According to ωB97M-V without VV10//ωB97X-D3(BJ), gaseous CdMe2 (name: dimethylcadmium) has a dipole moment of 0.00 D. According to r²SCAN, an In atom (bonded to 5 O; to 6 O without the defect; 2.17 Å from the defect) at an O vacancy holding one H (charge -1; as H on metal; the missing O was bonded to 3 In and 1 Ga; nearest metals In at 1.6 Å, In at 1.8 Å, In at 2.2 Å, Zn at 3.5 Å and Ga at 3.6 Å) in InGaZnO4 in the amorphous state (remark: not checked against measurements; a learned potential made the glass; metals trap two of the electrons, and in HSE06 such forms are almost never as stable as charge +1; without the cell's charged background, about 0.2 eV higher per unit of positive charge; with the core hole its sign may differ) has an initial-state In 1s binding-energy shift (relative to its element's mean in the defect-free film) of 0.01 eV and an initial-state In 1s binding-energy shift (relative to the same atom without the defect) of 0.27 eV. At the harmonic transition-state theory on rev-vdW-DF2 level, the surface reaction CH3CH(OH)CH2NCH2* → CH3CH(O)CH2NCH2* + H* on the Ni-terminated δ-Ni2Si(100) surface (axes b < a < c) (remark: this method missed its lab check on barriers) shows a log10 of the forward rate constant in s⁻¹ (200 °C) of 4.9, a log10 of the forward rate constant in s⁻¹ (300 °C) of 6.1, a log10 of the forward rate constant in s⁻¹ (400 °C) of 6.9, a log10 of the backward rate constant in s⁻¹ (300 °C, per site at unit coverages) of 1.4 and a log10 of the reaction probability per collision from the gas (300 °C) of 0.0. At the r2SCAN+rVV10 level, a single Nb adatom on one layer of pseudomorphic Nb on W(110) (remark: the added element's arrangement is assumed) shows a distance to the nearest Nb atom (at the easiest hop's saddle) of 2.56 Å, a height above the clean surface's outermost atom (at the easiest hop's saddle) of 2.06 Å, a Bader charge (at the easiest hop's saddle) of -0.07 e and a magnitude of its Hirshfeld spin moment (at the easiest hop's saddle) of 1.84 μB.